DFT results

| Formula | Space group | Method | Volume [Å³/atom] |
|---|---|---|---|
| CSiTi₃ | Cmcm, No. 63 | r2SCAN meta-GGA | 13.5 |